Simulation summary

With DFT-HSE06, we obtain for the (001) facet of nickel copper selenide (Ni4CuSe8) (F-43m) (film thickness 9.9 Å) (remark: doubtful: it includes the strain energy of another functional's geometry) a surface energy of 0.29 J/m2.

With rigid-ion Morse (force field), we obtain for Mg2Ge3O8 (C2/m) a bulk modulus of 160 GPa.

Calculations on a freestanding sheet of calcium mercury bromide (Ca2HgBr6) (C2/m) (4 monolayers) with HSE12s+SOC yield an ionization energy of 7.91 eV.

With DFT-r2SCAN, we obtain for an Y_Sr center in strontium platinum palladium arsenide (SrPtPd2As) (C2/m) (1 out of 6) a lattice constant a of 8.348 Å, a lattice constant b of 8.345 Å, a lattice constant c of 5.568 Å, a mean distance from the doped site to its 16 nearest neighbours of 3.290 Å and a change in volume per atom of -0.966 %.